Calculated properties

barium zirconate (Imma, #74), constrained to the SrZrO3 lattice
functional: HSE06
average nearest-neighbor distance ⟨d_NN⟩: 2.190 angstrom

Hf2WN3 (Immm, #71), constrained to the Hf2CrN3 lattice
functional: r2SCAN
average nearest-neighbor distance ⟨d_NN⟩: 2.196 angstrom
mean bond length between the W site and its 6 nearest neighbours: 2.239 angstrom

CsKAl2Pb2 (P4mm, #99), constrained to the CsKIn2Pb2 lattice
functional: PBEsol
average nearest-neighbor distance ⟨d_NN⟩: 3.201 angstrom
mean bond length between the Al site and its 4 nearest neighbours: 2.956 angstrom

A15 V3Ge (Pm-3n), +2.4% shear strain between [001] and [110]
functional: r2SCAN
average nearest-neighbor distance ⟨d_NN⟩: 2.438 angstrom
minimum first-shell distance around V: 2.368 angstrom
d_max from V to its first coordination shell: 2.966 angstrom

Mo4W5 (P-3m1, #164), +4.5% [1-100]/[0001] shear strain
functional: r2SCAN
average nearest-neighbor distance ⟨d_NN⟩: 2.719 angstrom
minimum first-shell distance around Mo: 2.718 angstrom
d_max from Mo to its first coordination shell: 2.779 angstrom

WRu2Ag (Cmcm, #63), constrained to the WRu2Ir lattice
functional: r2SCAN
average nearest-neighbor distance ⟨d_NN⟩: 2.616 angstrom
mean bond length between the Ag site and its 12 nearest neighbours: 2.731 angstrom

AlBN2 (Pmn21, #31), -1.5% biaxial strain parallel to (001), zero out-of-plane strain
functional: r2SCAN
average nearest-neighbor distance ⟨d_NN⟩: 1.623 angstrom
minimum first-shell distance around N: 1.529 angstrom
d_max from N to its first coordination shell: 1.851 angstrom

TiRh2Ge2 (I4/mmm), +3% biaxial strain in the (001) plane, other dimensions held
functional: r2SCAN
average nearest-neighbor distance ⟨d_NN⟩: 2.562 angstrom
minimum first-shell distance around Ti: 3.117 angstrom
d_max from Ti to its first coordination shell: 3.260 angstrom

SrCuIn2Ge (I4mm, #107), constrained to the SrAuIn2Ge lattice
functional: r2SCAN
average nearest-neighbor distance ⟨d_NN⟩: 2.765 angstrom
mean bond length between the Cu site and its 5 nearest neighbours: 2.687 angstrom

cadmium hafnate (Cmcm, #63), constrained to the CaHfO3 lattice
functional: HSE06
average nearest-neighbor distance ⟨d_NN⟩: 2.136 angstrom
mean bond length between the Cd site and its 8 nearest neighbours: 2.506 angstrom

Ti8Fe3Ni (P422, #89), constrained to the Zr8Fe3Ni lattice
functional: PBEsol
average nearest-neighbor distance ⟨d_NN⟩: 2.623 angstrom
mean bond length between the Ti site and its 4 nearest neighbours: 2.665 angstrom

SrCu4Ag (F-43m, #216), constrained to the SrPd4Ag lattice
functional: r2SCAN
average nearest-neighbor distance ⟨d_NN⟩: 2.805 angstrom
mean bond length between the Cu site and its 6 nearest neighbours: 2.694 angstrom

CdHgZn2Se4 (P-42m, #111), constrained to the CdHgZn2S4 lattice
functional: r2SCAN
average nearest-neighbor distance ⟨d_NN⟩: 2.401 angstrom
mean bond length between the Se site and its 4 nearest neighbours: 2.446 angstrom

TaPtGe (P21/m), on the lattice of VPtGe
functional: PBEsol
average nearest-neighbor distance ⟨d_NN⟩: 2.487 angstrom
mean bond length between the Ta site and its 12 nearest neighbours: 2.731 angstrom

bismuth oxytelluride (I4/mmm, #139), +1.6% biaxial strain parallel to (110), zero out-of-plane strain
functional: r2SCAN
average nearest-neighbor distance ⟨d_NN⟩: 2.578 angstrom
minimum first-shell distance around O: 2.354 angstrom
d_max from O to its first coordination shell: 2.354 angstrom

gallium arsenide (P63/mmc, #194), constrained to the AlAs lattice
functional: PBEsol
average nearest-neighbor distance ⟨d_NN⟩: 2.621 angstrom
mean bond length between the Ga site and its 6 nearest neighbours: 2.621 angstrom